First-principles data

At the PBEsol level, GB diffusion of Co in the Σ5 (210)[001] symmetric tilt GB of fcc Ir (remark: the same calculation in r2SCAN missed its lab check) shows an energy of the segregated solute minus that at its most stable site in bulk Ir of -0.21 eV.
At the RPBE ΔSCF on r2SCAN+rVV10 geometries level, a C atom (bonded to 3 H and C; one of 3 alike) of intact adsorbed tBuCOOH on (2×2)-O/Ru(0001) (0.25 ML, hcp hollow) (coverage 0.99 per nm²) (remark: not checked against measurements; the hole is probably overscreened in this small cell; a charge-transfer final state, so the main line may lie higher) shows a core-level C 1s binding-energy shift (relative to C bonded to 3 H and C in gaseous tBuCOOH, a mean over 3 such atoms, after adding the adsorbate-free surface's work function) of -0.03 eV.
According to r2SCAN, an In atom (bonded to 5 O and 1 H; to 5 O without the defect; 1.88 Å from the defect) at an O vacancy with one H 2.3 Å away (charge -1; as H on metal; the missing O was bonded to 1 Ga and 3 Zn; the metals nearest to the vacant site are Ga at 1.5 Å, Zn at 1.7 Å, Zn at 1.7 Å, Zn at 2.6 Å and In at 3.4 Å) in a-InGaZnO (In:Ga:Zn = 1:3:6) (remark: not checked against measurements; a learned potential made the glass; metals trap two of the electrons, and in HSE06 such forms are almost never as stable as charge +1; without the cell's charged background, about 0.2 eV higher per unit of positive charge; with the core hole its sign may differ) has an initial-state ΔBE(In 1s) vs. the In mean in the defect-free film of -0.56 eV and an initial-state contribution to the In 1s binding energy shift, referenced to the same atom with no defect present of -0.52 eV.
According to PBEsol at r2SCAN's lattice, Al on Ga's site next to a vacancy of Ga in InGaZnO4 in P2/m (Ga and Zn ordered in rows, charge -3, C1 symmetry, local vibrational mode: the highest of 2 found about its light atoms, mainly a stretch of O-Al) (remark: its lab check passed, but had no case like this) has a harmonic wavenumber ν̃ of 791 cm⁻¹.
At the rev-vdW-DF2 level, a bilayer of α-In2Se3-type In2S3 (fourfold side up) on α-In2Se3-type In2S3 (fourfold side down) sliding from AbBcA BcAaB to AbBcA CaBbC stacking (sites lettered from the bottom, anions in capitals) (remark: not checked against measurements) shows a peak interlayer shear stress (out of AbBcA BcAaB stacking) of 416 MPa.
According to HSE06 (partly with r2SCAN force constants) + T-matrix, the point defect Mn_Mg in periclase (magnesia) (charge +2, 3 unpaired electrons) (remark: not checked against measurements; the defect's scattering is probably a little low; a charged defect's resonance can depend on the cell's size; leaves out scattering by the defect's spin or reorientation) has a first (lowest) phonon-scattering resonance frequency, from phase shifts, whether sharp or broad of 11 THz.
At the RPBE on rescaled r2SCAN geometries level, a free-standing (100) nanofilm (thickness 3.9 nm) of AlPt in P213 (32 atomic layers, both faces Al/Pt-terminated and cut 0.92 Å above the next Al/Pt layer, 300 K, current along the less conductive in-plane <100> axis) (remark: not checked against measurements) shows a ballistic conductance per unit width of 8.95 G₀/nm, a ballistic conductance normalised to cross-sectional area of 0.175 ×10¹⁵ S/m², a ballistic conductance per area normalized to the bulk value of 0.756 and a conductivity ratio σ/σ_bulk assuming equal, constant relaxation times of 0.739.
According to HSE06, substitutional N on an O site near the amorphous HfO2/amorphous SiO2 interface (1.3 Å into the amorphous HfO2 from interface 1, at a site bonded to 3 Hf, Fermi level at the VBM of amorphous HfO2, against N2 molecules and O2 molecules) (remark: one site in one model; not checked against measurements) has a formation energy for a defect charge of 0 of 5.36 eV and a formation energy for a defect charge of -1 of 7.31 eV.
At the PBE0-D3(BJ)//ωB97X-D3(BJ) level, the gas-phase ligand exchange Co(acac)2 + SiH2I2 → Co(acac)I + SiH2IOC(CH3)(CHC(CH3)(O)) (acac: acetylacetonate) (remark: not checked against measurements) shows a quartet-path TS enthalpy at 298 K, elementary step 2 of 2, from separated reactants of 12.0 kJ/mol.
At the optB86b-vdW on r2SCAN geometries level, the point defect Ta_Ir in AlIr in Pm-3m (remark: not checked against measurements) shows a heat of solution of tantalum (references: bulk Ta and bulk Ir) of 2.63 eV.
According to r2SCAN+rVV10, a Zn atom (in C2H5Zn; bonded to C, and to 2 N of the surface) of reacted ZnEt2 (split into C2H5Zn (on N) and C2H5 (on Si)) on bare β-Si3N4 (10-10) surface (coverage 0.76 per nm²) (remark: other products may be lower) has an interatomic distance between bonded Zn and C atoms of 1.94 Å, a shortest adsorbate–surface Zn–N distance of 1.97 Å, a longest Zn–N bond length to the surface of 2.07 Å and a z coordinate relative to the highest non-hydrogen atom of the slab without adsorbate of 1.4 Å.
According to CCSD(T)//ωB97X-D3(BJ), the electron-induced dipolar dissociation of gaseous SeCl(NiPr2) into Cl⁻ and Se(NiPr2)⁺ (remark: not checked against measurements) has a reaction threshold energy from thermochemistry at 0 K of 6.17 eV.
According to harmonic transition-state theory on rev-vdW-DF2, the dissociation of adsorbed AlF3 into adsorbed AlF2 and F on Pt(111) (remark: this method missed its lab check on barriers) has a log10 of the forward rate constant in s⁻¹ at 200 °C of -0.1, a log10 of the forward rate constant in s⁻¹ at 300 °C of 2.2, a log10 of the forward rate constant in s⁻¹ at 400 °C of 3.7, a log₁₀(k_−1/s⁻¹), reverse step, per site with θ = 1 for each reacting adsorbate, T = 300 °C of 11.9 and a log10 of the fraction of gas-phase collisions with the surface that lead to reaction at 300 °C of -5.2.
At the r2SCAN level, an O atom (bonded to 1 Ga and 2 Zn; 3.06 Å from the defect) at an O vacancy with one H 2.4 Å away (charge -1; as H on metal; the missing O was bonded to 4 Zn; the metals nearest to the vacant site are Zn at 1.6 Å, Zn at 1.6 Å, Zn at 1.8 Å, Zn at 2.3 Å and Zn at 3.2 Å) in amorphous gallium zinc oxide with an atomic Ga:Zn ratio of 1:5 (remark: not checked against measurements; a learned potential made the glass; the structure isn't a minimum in HSE06; it may ionize in a larger cell; metals trap two of the electrons, and in HSE06 such forms are almost never as stable as charge +1; without the cell's charged background, about 0.2 eV higher per unit of positive charge; with the core hole its sign may differ) shows an initial-state ΔBE(O 1s) vs. the O mean in the defect-free film of -0.33 eV and an initial-state contribution to the O 1s binding energy shift, referenced to the same atom with no defect present of 0.02 eV.
According to RPBE//r2SCAN+rVV10, the etch step CF4(g) → CF3 (on 3 Ta) + F (on 3 Ta) (CF4 breaking its C-F bond) on adsorbate-free θ-phase TaN(0001) ending in Ta (0.89 nm² cell) (remark: not checked against measurements; its electronic state is in doubt; the surface is metastable, as it has a lower form) has an E_ads of the reactant prior to reaction (more negative = stronger binding) of 0.12 eV and a reaction energy from the separated reactants to the product of -1.75 eV.
According to transition-state theory on RPBE with r2SCAN+rVV10's prefactor, an isolated Mn adatom on strained Ta(110) (in-plane ε_xx = ε_yy = −1.5%) (remark: not checked against measurements) has a rate constant k_hop(25 °C) per path, easiest direction of 2.1e+07 s⁻¹, a rate constant k_hop(100 °C) per path, easiest direction of 2.2e+08 s⁻¹, a rate constant k_hop(250 °C) per path, easiest direction of 3.2e+09 s⁻¹ and a rate constant k_hop(400 °C) per path, easiest direction of 1.4e+10 s⁻¹.
At the CCSD(T)//ωB97X-D3(BJ) level, the gas-phase dissociative electron attachment e⁻ + Si(nBu)Cl3 → SiCl3⁻ + nBu (remark: not checked against measurements) shows a reaction threshold energy from thermochemistry at 0 K of 1.04 eV.
At the CCSD(T)//ωB97X-D3(BJ) level, the gas-phase dissociative ionization e⁻ + ZnMe2(NCMe) → ZnMe(NCMe)⁺ + CH3 + 2 e⁻ (NCMe: acetonitrile) (remark: not checked against measurements) shows a reaction threshold energy from thermochemistry at 0 K of 7.97 eV.
According to PBEsol, the band of the Si-O stretch of OH bonded to Si (one mode per cell) at the reacting site after the step O-HfCl(OH)2* + H2O → O-Hf(OH)3* + HCl (earlier: HfCl4 binds at O-H and loses Cl as HCl, then H2O replaces the grafted group's Cl with OH, releasing HCl (twice)) on hydroxylated (101) face of α-cristobalite SiO2 with 4.9 OH nm⁻² present as single silanols (1.6 nm² cell) (remark: such values missed their lab check in r2SCAN+rVV10; the product may have lower forms) has a band position (harmonic approximation) of 943 cm⁻¹.
At the r2SCAN-D4/SMD//B3LYP-D4 level, the splitting of the silicon–oxygen bond in Si(OH)3-OH by an F⁻ ion in water (4 further explicit waters, etchant at 1 mol/L, an alternative to the lowest path found, associative path) (remark: this method missed its lab check) shows a Gibbs free energy of activation ΔG‡ at 25 °C for the greatest climb from the reactants or any previously reached minimum of 63.3 kJ/mol.
At the TASK level, N on Si's site near the interface of pseudomorphic Si0.75Ge0.25 on Si(001) (0.3 Å into the Si0.75Ge0.25 from interface 1) (remark: one site in one model; the same calculation in HSE06 missed its lab check) shows a 0/-1 trap level above the Si0.75Ge0.25 valence band edge of 0.47 eV.
At the HSE06 level, the N_O-C_O complex in monoclinic zirconium oxide in P21/c (charge +2, spin 1/2, on the O site with 3 Zr at a mean 2.09 Å and the O site with 3 Zr at a mean 2.09 Å, about C1 symmetry, nucleus: O with 4 Zr at 2.12 to 2.37 Å, 3.53 Å from the atom with the most spin) shows an isotropic ¹⁷O hyperfine constant A_iso of -5.13 MHz, an anisotropic part b of the ¹⁷O hyperfine interaction (A∥ = a_iso + 2b) of -1.55 MHz, a ¹⁷O nuclear quadrupole coupling e²Qq/h of -0.57 MHz, a quadrupolar asymmetry parameter η_Q of 0.70, a spin density integrated over the atom's Voronoi cell of 0.010 electrons and a PAW-sphere s spin population of the atom of 0.001 electrons.
At the r2SCAN+rVV10 level, α-PbO2-structured TiO2 with 1 Er_Ti and 1 Ta_Ti substitutions in 16 formula units (lowest arrangement found, stress-free, space group P1) (remark: not checked against measurements; the α-PbO2-type cell's phonons weren't tested) shows a smallest of the lattice parameters a, b and c of 4.593 Å, an intermediate unit-cell dimension of 4.930 Å, a maximum lattice parameter of 5.525 Å, a volume per formula unit of 31.28 Å³ and a max. displacement from ideal site of 0.32 Å.
According to harmonic transition-state theory on rev-vdW-DF2, the reaction Al(dmap)Cl2* → Al(dmap)Cl* + Cl* on Al/Cu-terminated η2-CuAl(001) (axes b < c < a) (dmap: 1-dimethylamino-2-propoxide) (remark: this method missed its lab check on barriers) has a log10 of the forward rate constant in s⁻¹ at 200 °C of 10.8, a log10 of the forward rate constant in s⁻¹ at 300 °C of 11.1, a log10 of the forward rate constant in s⁻¹ at 400 °C of 11.3, a log₁₀(k_−1/s⁻¹), reverse step, per site with θ = 1 for each reacting adsorbate, T = 300 °C of 8.6 and a log10 of the fraction of gas-phase collisions with the surface that lead to reaction at 300 °C of 0.0.
According to HSE06, the S_Si-Au_Si complex in diamond cubic elemental silicon in Fd-3m (charge +1, spin 1, about C3v symmetry, nucleus: Si with 4 Si at 2.33 to 2.36 Å, 3.81 Å from the atom with the most spin, mean of 3 alike) (remark: the ground state is unsure; the isotropic part lacks core polarization) has a ²⁹Si HFC A_xx (principal value of smallest magnitude) of 2.64 MHz, a ²⁹Si principal hyperfine coupling constant (intermediate in magnitude) of 3.50 MHz and a ²⁹Si principal hyperfine coupling constant of largest magnitude of 4.23 MHz.
According to RPBE//r2SCAN+rVV10, the reaction InCl(g) → InCl* (adsorption of a growth species) on α phase of the clean GaAs(001)-c(4×4) surface (1.28 nm² cell) (remark: not checked against measurements; includes a rearrangement of the surface) has an adsorption energy E_ads (negative if bound) of -0.79 eV.
At the r2SCAN+rVV10 level, a bilayer of α-In2Se3-type Al2Se3 (fourfold side down) with its upper layer shifted 5/12 of the cell's long diagonal from AbBcA AcCbA stacking (sites lettered from the bottom, anions in capitals, AbBcA BaAcB is at 1/3) (remark: not checked against measurements; rough, as the gap is nearly or fully closed) shows a relative energy with respect to AbBcA BaAcB stacking of 7.74 meV per unit cell, an interlayer spacing d (between the facing atomic planes) of 3.406 Å and an out-of-plane potential difference (top minus bottom, in vacuum) of -3817.6 mV.
At the DD-PBE0 level, a substitutional chlorine impurity (Cl_O) in amorphous In-Ga-Zn-O of composition In:Ga:Zn = 2:1:2 (at an O site originally bonded to Ga at 1.82 Å, In at 2.17 Å, In at 2.27 Å, In at 2.31 Å) (remark: a learned potential made the glass; not checked against measurements; one site in one model; one of its charges may have a lower form) shows a trap depth E_c − E_t (+/-) of -0.80 eV.
At the rev-vdW-DF2 level, a single Nb-for-Ni substitution 4.3 Å under the terminating Al plane of NiAl(100) (remark: this method missed its lab check on pure metals; the clean slab may be magnetic) shows an E_sub (Nb from Nb(s), Ni to FM Ni(s)) of 2.54 eV.
At the rev-vdW-DF2 level, CH2CHCH adsorbed on the (10-11) facet of Ni2Al3 with Al as the terminating layer shows a shortest C-Al distance (adsorbate C, surface Al) of 2.05 Å, a d_C–H of the adsorbed species of 1.10 Å and a d_max(C-C) within the adsorbate of 1.47 Å.
At the rev-vdW-DF2 level, a single Sc dopant replacing a host atom 1.5 Å under the W(100) surface (remark: this method missed its lab check on pure metals) shows a ΔE_sub (Sc from Sc(s), W to W(s)) of 0.48 eV and a ΔE_seg (this site minus the equivalent site at 4.6 Å depth) of -0.13 eV.
According to HISS, V_O defect in the interface region of a-Hf0.5Zr0.5O2 on a-SiO2 (0.8 Å into the amorphous SiO2 from interface 1, total charge +1, reaction: H in the O vacancy → the vacancy + H on a nearby anion) (remark: one path at one site in one model; not checked against measurements) has an energy barrier from the initial state to the transition state of 1.26 eV, an E_TS − E_FS of 1.94 eV and a reaction energy of -0.69 eV.